Relaxed structures from a DFT study of these cases:
- an O vacancy with added H near the interface of amorphous Al2O3 on β-Ga2O3(-201)
- an O vacancy near the interface of amorphous Al2O3 on β-Ga2O3(-201)

They can include metastable forms and reference structures, such as a clean host or a free molecule. Learned potentials proposed many of the starting structures, and made any amorphous part.

A periodic cell (Al48Ga60HO161, charge +1), relaxed in HSE06:
270
Lattice="10.5862 0 0 0.3246 10.5813 0 0 0 25.3893" pbc="T T T"
Al 0.453 9.943 0.023
Ga 5.964 8.689 0.105
Ga 3.665 6.665 0.218
Ga 7.822 0.154 0.413
Ga 9.868 2.252 0.36
Ga 1.677 4.242 0.451
O 3.366 4.864 0.817
O 5.438 6.951 0.761
O 7.601 9.082 1.013
O 0.979 2.671 1.077
O 0.394 5.527 1.067
O 4.762 9.961 1.099
O 9.582 0.47 1.17
O 3.882 1.918 1.239
O 6.201 4.026 1.159
O 8.389 6.144 1.162
O 6.646 1.442 1.256
O 2.605 7.701 1.286
O 10.482 8.5 1.308
O 1.839 10.434 1.317
O 8.805 3.392 1.405
Ga 6.442 5.897 2.006
Ga 4.332 3.769 2.08
Ga 2.069 1.607 2.233
Ga 1.032 7.198 2.246
Ga 8.681 8.035 2.177
Ga 3.211 9.285 2.156
Ga 5.063 0.799 2.414
Ga 7.262 2.907 2.477
Ga 9.37 4.955 2.472
Ga 10.836 10.115 2.624
O 4.928 5.322 3.112
O 7.106 7.372 3.135
O 2.752 3.221 3.152
O 3.31 0.392 3.296
O 5.5 2.529 3.335
O 9.888 6.722 3.259
O 7.663 4.641 3.36
O 2.067 6.038 3.431
O 4.279 8.193 3.418
O 1.476 8.837 3.408
O 9.245 9.46 3.441
O 0.613 1.085 3.478
O 6.447 10.262 3.51
O 8.317 1.774 3.601
O 10.514 3.936 3.567
Ga 3.778 6.502 3.952
Ga 5.979 8.541 4.007
Ga 10 2.273 4.147
Ga 1.65 4.365 4.065
Ga 7.786 0.11 4.152
Ga 9.761 6.875 5.13
Ga 3.199 0.512 5.154
Ga 5.383 2.641 5.193
Ga 7.566 4.762 5.207
Ga 1.385 8.947 5.246
O 4.895 0.956 5.72
O 9.268 5.204 5.731
O 0.853 7.274 5.744
O 7.075 3.08 5.757
O 3.069 9.426 5.752
O 1.502 4.48 5.935
O 3.673 6.596 5.866
O 5.865 8.699 5.897
O 7.688 0.254 5.997
O 2.073 1.702 5.977
O 9.878 2.386 5.999
O 4.235 3.829 5.96
O 6.42 5.948 5.962
O 8.618 8.045 5.955
O 10.801 10.156 5.99
Ga 4.856 5.377 6.942
Ga 4.103 8.344 6.94
Ga 0.508 1.128 6.978
Ga 8.106 2.024 7.014
Ga 2.684 3.245 6.97
Ga 10.294 4.138 6.986
Ga 1.904 6.226 6.954
Ga 7.057 7.484 6.951
Ga 9.236 9.582 6.976
Ga 6.256 10.48 6.973
O 9.317 0.773 8.001
O 6.542 1.446 8.009
O 0.925 2.899 7.999
O 8.733 3.57 8.013
O 3.106 5.02 7.996
O 0.352 5.656 8.004
O 5.277 7.117 7.983
O 2.528 7.775 7.955
O 7.459 9.225 7.987
O 4.715 9.888 7.978
O 1.54 0.063 8.226
O 3.717 2.193 8.228
O 5.889 4.323 8.232
O 8.085 6.426 8.223
O 10.268 8.525 8.228
Ga 3.239 0.502 8.756
Ga 5.4 2.647 8.791
Ga 7.579 4.76 8.793
Ga 9.781 6.846 8.782
Ga 1.385 8.956 8.764
Ga 9.209 0.89 9.848
Ga 5.184 7.223 9.845
Ga 7.358 9.34 9.842
Ga 0.811 3.024 9.852
Ga 2.988 5.136 9.857
O 0.311 1.346 10.412
O 2.499 3.464 10.439
O 6.867 7.67 10.43
O 9.038 9.799 10.423
O 4.671 5.567 10.462
O 3.13 0.615 10.624
O 8.05 2.083 10.634
O 4.02 8.392 10.649
O 1.269 9.071 10.629
O 6.199 10.539 10.62
O 5.29 2.767 10.672
O 10.249 4.213 10.657
O 7.492 4.876 10.669
O 1.849 6.309 10.702
O 9.683 6.973 10.657
Ga 1.362 0.26 11.609
Ga 6.49 1.5 11.621
Ga 8.681 3.633 11.629
Ga 10.094 8.72 11.645
Ga 4.648 9.95 11.61
Ga 3.536 2.399 11.678
Ga 5.699 4.513 11.717
Ga 0.27 5.749 11.688
Ga 7.904 6.612 11.697
Ga 2.464 7.849 11.677
O 1.986 1.792 12.644
O 10.71 10.269 12.624
O 4.739 1.148 12.695
O 6.941 3.277 12.711
O 6.337 6.045 12.702
O 8.538 8.156 12.667
O 2.881 9.598 12.658
O 9.711 2.562 12.835
O 4.136 3.943 12.762
O 9.136 5.415 12.771
O 0.697 7.541 12.776
O 7.506 0.439 12.862
O 1.296 4.675 12.914
O 5.676 8.886 12.857
O 3.456 6.822 13.031
Ga 9.219 0.879 13.335
Ga 0.814 2.979 13.392
Ga 7.368 9.328 13.4
Ga 2.943 5.142 13.526
Ga 5.183 7.232 13.486
Al 2.789 9.746 14.412
Al 4.682 1.167 14.474
Al 6.957 3.359 14.481
Al 9.166 5.491 14.581
Al 0.562 7.693 14.573
O 4.448 10.138 14.936
O 6.275 1.775 15.002
O 8.58 3.859 15.024
O 1.286 0.256 15.127
O 0.215 6.017 15.079
O 2.161 8.267 15.145
O 9.067 0.988 15.181
O 0.747 2.939 15.237
O 5.803 4.535 15.239
O 3.54 2.289 15.295
O 5.362 7.325 15.335
O 7.261 9.466 15.254
O 2.889 4.958 15.429
O 8.072 6.647 15.383
O 9.99 8.78 15.4
Al 4.237 3.851 15.835
Al 1.849 1.709 15.971
Al 7.307 0.637 16.075
Al 6.52 6.131 16.087
Al 9.603 2.767 16.205
Al 5.559 9.029 16.15
Al 10.487 10.384 16.178
Al 1.269 5.256 16.433
Al 8.503 8.27 16.435
Al 2.332 8.375 16.945
O 7.893 2.283 17.024
O 5.653 0.098 17.058
O 0.089 1.428 17.119
O 10.261 4.314 17.095
O 3.954 9.057 17.243
O 8.71 10.216 17.229
O 1.49 6.868 17.305
O 6.748 7.946 17.309
O 1.038 9.522 17.445
O 2.611 1.068 17.516
O 4.801 3.639 17.534
O 7.075 5.078 17.506
O 9.362 7.216 17.717
Al 6.659 3.309 17.848
Al 4.089 0.131 17.908
O 2.013 4.318 17.942
Al 1.073 0.491 18.282
Al 8.454 5.829 18.406
Al 0.304 4.219 18.735
Al 3.578 4.181 18.728
Al 0.38 7.513 18.704
Al 7.74 0.541 18.797
O 6.486 1.974 19.057
H 8.885 4.409 19.137
Al 6.671 8.189 19.103
O 4.136 5.578 19.633
O 0.239 5.839 19.551
O 2.128 7.991 19.589
O 4.342 0.445 19.652
O 7.569 6.731 19.684
O 4.96 8.322 19.69
O 7.534 9.611 19.66
O 1.129 0.235 19.946
O 9.065 0.743 19.885
O 0.513 2.891 19.859
O 10.312 8.648 19.919
O 3.471 2.951 19.994
Al 3.602 7.202 20.101
Al 5.154 2.101 20.292
Al 1.233 9.17 20.847
Al 4.431 9.702 20.777
Al 10.477 1.319 20.891
Al 1.95 3.047 20.883
Al 9.044 9.633 20.864
O 5.802 3.73 20.964
Al 5.015 5.309 21.325
Al 0.331 5.829 21.311
Al 7.997 6.504 21.392
O 1.664 4.657 21.682
O 2.921 9.45 21.748
O 9.245 5.25 21.82
O 4.085 6.875 21.776
O 8.639 8.05 21.906
O 10.579 10.278 21.9
O 5.393 1.489 21.961
O 1.558 1.812 21.989
O 6.4 6.263 22.032
O 0.91 7.334 21.992
O 5.551 9.329 22.067
O 9.481 2.232 22.232
O 8.132 10.566 22.308
Al 6.15 0.083 22.746
Al 5.607 3.151 22.765
O 4.281 4.419 22.753
Al 5.482 7.658 22.811
Al 8.888 3.756 22.903
Al 9.251 0.665 23.215
Al 2.646 4.77 23.185
O 7.188 3.715 23.488
Al 3.104 9.426 23.548
Al 1.728 1.726 23.71
Al 0.979 7.386 23.725
Al 8.622 8.305 23.661
O 6.914 7.97 23.972
O 3.051 0.541 24.108
O 2.053 3.42 24.159
O 2.199 6.154 24.21
O 9.864 7.056 24.228
O 4.268 8.175 24.166
O 1.523 8.969 24.248
O 0.222 1.036 24.365
O 5.274 2.422 24.401
O 9.743 4.174 24.404
O 9.407 9.739 24.388
O 6.189 10.503 24.494
O 8.253 1.679 24.674
Al 4.49 0.978 25.149
Al 6.819 2.887 25.148
Al 9.583 5.678 25.295

A periodic cell (Al48Ga60HO161, charge +2, net moment 1 μB), relaxed in HSE06:
270
Lattice="10.5862 0 0 0.3246 10.5813 0 0 0 25.3893" pbc="T T T"
Al 0.448 9.956 0.035
Ga 5.962 8.706 0.112
Ga 3.668 6.68 0.23
Ga 7.816 0.174 0.437
Ga 9.865 2.261 0.382
Ga 1.668 4.253 0.456
O 3.361 4.878 0.789
O 5.443 6.965 0.751
O 7.603 9.092 1.002
O 0.978 2.68 1.072
O 0.396 5.546 1.054
O 4.753 9.977 1.107
O 9.578 0.484 1.172
O 3.877 1.938 1.247
O 6.192 4.043 1.161
O 8.39 6.162 1.156
O 6.639 1.459 1.255
O 2.598 7.721 1.273
O 10.48 8.514 1.297
O 1.832 10.447 1.315
O 8.788 3.411 1.389
Ga 6.437 5.91 2.01
Ga 4.325 3.786 2.08
Ga 2.064 1.621 2.243
Ga 1.03 7.211 2.244
Ga 8.678 8.045 2.179
Ga 3.206 9.297 2.165
Ga 5.054 0.812 2.43
Ga 7.253 2.921 2.486
Ga 9.36 4.971 2.471
Ga 10.836 10.126 2.633
O 2.742 3.244 3.14
O 4.917 5.338 3.1
O 7.101 7.384 3.128
O 3.304 0.404 3.301
O 5.496 2.539 3.338
O 9.887 6.733 3.254
O 7.658 4.653 3.358
O 2.064 6.049 3.421
O 4.277 8.201 3.414
O 1.476 8.846 3.405
O 9.241 9.472 3.433
O 0.608 1.101 3.476
O 6.448 10.268 3.505
O 8.316 1.783 3.593
O 10.508 3.945 3.553
Ga 3.772 6.512 3.958
Ga 5.976 8.55 4.01
Ga 1.641 4.38 4.064
Ga 7.784 0.12 4.154
Ga 9.996 2.286 4.15
Ga 9.763 6.874 5.13
Ga 3.201 0.511 5.163
Ga 5.386 2.641 5.2
Ga 7.568 4.762 5.21
Ga 1.389 8.945 5.248
O 4.9 0.954 5.72
O 9.272 5.202 5.727
O 0.856 7.272 5.74
O 7.08 3.078 5.755
O 3.072 9.423 5.751
O 1.5 4.48 5.933
O 3.673 6.596 5.867
O 5.867 8.699 5.897
O 7.69 0.255 5.997
O 2.073 1.702 5.977
O 9.879 2.387 6
O 4.235 3.828 5.959
O 6.419 5.948 5.958
O 8.618 8.044 5.95
O 10.803 10.154 5.987
Ga 4.858 5.375 6.941
Ga 7.059 7.481 6.947
Ga 4.104 8.342 6.943
Ga 0.509 1.126 6.976
Ga 8.108 2.022 7.017
Ga 2.684 3.244 6.968
Ga 10.295 4.136 6.989
Ga 1.905 6.224 6.956
Ga 9.239 9.579 6.972
Ga 6.258 10.477 6.975
O 9.32 0.768 7.999
O 6.545 1.442 8.01
O 0.927 2.895 8
O 8.736 3.566 8.015
O 3.107 5.014 7.995
O 0.353 5.653 8.003
O 5.279 7.112 7.982
O 2.53 7.771 7.954
O 7.462 9.219 7.985
O 4.717 9.885 7.978
O 1.539 0.061 8.227
O 3.717 2.191 8.229
O 5.889 4.32 8.232
O 8.084 6.423 8.223
O 10.267 8.521 8.229
Ga 3.24 0.499 8.751
Ga 5.401 2.643 8.787
Ga 7.581 4.756 8.792
Ga 9.781 6.841 8.779
Ga 1.385 8.952 8.758
Ga 9.217 0.874 9.845
Ga 5.192 7.206 9.842
Ga 7.366 9.322 9.838
Ga 0.818 3.009 9.85
Ga 2.996 5.117 9.855
O 0.315 1.334 10.421
O 2.503 3.448 10.45
O 6.872 7.656 10.437
O 9.043 9.786 10.429
O 4.676 5.553 10.467
O 3.136 0.605 10.624
O 8.062 2.064 10.64
O 4.027 8.375 10.645
O 1.273 9.056 10.627
O 6.209 10.52 10.623
O 5.297 2.752 10.671
O 10.256 4.195 10.662
O 7.498 4.861 10.67
O 1.857 6.286 10.704
O 9.686 6.955 10.657
Ga 1.368 0.242 11.603
Ga 6.498 1.483 11.613
Ga 8.691 3.615 11.626
Ga 10.101 8.701 11.638
Ga 4.656 9.932 11.599
Ga 3.544 2.377 11.676
Ga 5.708 4.495 11.71
Ga 0.277 5.729 11.684
Ga 7.912 6.592 11.697
Ga 2.473 7.829 11.664
O 2.89 9.581 12.647
O 10.722 10.247 12.634
O 4.749 1.13 12.696
O 1.998 1.764 12.663
O 6.949 3.257 12.708
O 6.348 6.021 12.71
O 8.549 8.134 12.672
O 4.151 3.917 12.77
O 9.141 5.39 12.782
O 0.702 7.514 12.765
O 7.508 0.428 12.871
O 9.716 2.55 12.85
O 1.298 4.655 12.924
O 5.675 8.87 12.861
O 3.463 6.805 13.029
Ga 9.226 0.862 13.324
Ga 0.824 2.957 13.394
Ga 7.372 9.309 13.382
Ga 2.953 5.12 13.508
Ga 5.19 7.212 13.479
Al 2.801 9.73 14.392
Al 4.694 1.145 14.469
Al 6.963 3.335 14.468
Al 0.567 7.662 14.549
Al 9.175 5.455 14.588
O 4.456 10.12 14.943
O 6.285 1.758 15.017
O 8.577 3.823 15.05
O 0.225 5.992 15.088
O 2.172 8.242 15.111
O 1.294 0.204 15.165
O 9.074 0.971 15.184
O 5.816 4.507 15.245
O 7.27 9.446 15.245
O 3.551 2.254 15.311
O 0.759 2.902 15.251
O 5.377 7.301 15.337
O 2.897 4.922 15.418
O 8.09 6.617 15.404
O 10.005 8.751 15.393
Al 4.244 3.825 15.827
Al 1.867 1.673 15.975
Al 7.322 0.599 16.056
Al 6.527 6.094 16.074
Al 5.579 9.006 16.14
Al 9.613 2.724 16.21
Al 10.485 10.35 16.169
Al 1.289 5.198 16.407
Al 8.515 8.254 16.424
Al 2.374 8.346 16.882
O 5.679 0.072 17.075
O 0.09 1.363 17.134
O 7.904 2.213 17.09
O 10.264 4.28 17.091
O 3.971 9.032 17.238
O 8.73 10.173 17.219
O 1.578 6.822 17.278
O 6.772 7.942 17.313
O 2.611 1.018 17.526
O 4.795 3.637 17.534
O 7.088 5.06 17.515
O 1.028 9.416 17.494
O 9.417 7.216 17.717
Al 6.647 3.297 17.846
Al 4.108 0.107 17.911
O 2.002 4.297 17.947
Al 1.084 0.428 18.276
Al 8.458 5.848 18.395
Al 0.481 7.473 18.603
Al 7.72 0.587 18.74
Al 0.289 4.222 18.736
Al 3.572 4.188 18.725
O 6.458 1.99 19.071
H 8.928 4.452 19.147
Al 6.665 8.218 19.094
O 0.266 5.876 19.545
O 4.123 5.593 19.625
O 2.078 7.989 19.634
O 4.322 0.455 19.654
O 7.591 6.773 19.671
O 4.946 8.343 19.684
O 7.504 9.659 19.659
O 1.053 0.169 19.947
O 9.033 0.741 19.886
O 0.497 2.896 19.87
O 10.257 8.695 19.907
O 3.454 2.968 20.002
Al 3.593 7.215 20.093
Al 5.13 2.123 20.301
Al 4.438 9.72 20.785
Al 10.458 1.342 20.901
Al 1.937 3.069 20.893
Al 8.907 9.781 20.936
O 5.789 3.751 20.969
Al 1.265 9.179 20.96
Al 5.007 5.33 21.323
Al 0.333 5.849 21.308
Al 7.992 6.543 21.382
O 1.656 4.687 21.687
O 9.244 5.296 21.81
O 4.076 6.902 21.768
O 2.928 9.477 21.774
O 8.647 8.117 21.865
O 10.531 10.293 21.903
O 5.344 1.514 21.969
O 1.541 1.81 21.977
O 6.396 6.298 22.01
O 0.852 7.421 21.951
O 5.558 9.35 22.067
O 9.467 2.259 22.227
O 7.762 0.068 22.34
Al 6.1 0.128 22.777
Al 5.596 3.176 22.774
O 4.277 4.45 22.759
Al 5.477 7.679 22.813
Al 8.878 3.788 22.903
Al 2.642 4.791 23.196
Al 9.234 0.716 23.258
O 7.182 3.739 23.487
Al 3.115 9.452 23.584
Al 1.72 1.744 23.71
Al 0.966 7.421 23.714
Al 8.623 8.33 23.661
O 6.92 7.989 23.953
O 3.048 0.569 24.117
O 2.042 3.437 24.15
O 2.18 6.193 24.171
O 9.855 7.076 24.2
O 4.271 8.192 24.166
O 1.515 8.999 24.232
O 0.214 1.057 24.363
O 5.279 2.434 24.404
O 9.741 4.21 24.387
O 9.401 9.762 24.381
O 6.164 10.512 24.51
O 8.252 1.696 24.678
Al 4.484 1.002 25.172
Al 6.82 2.912 25.159
Al 9.583 5.702 25.29
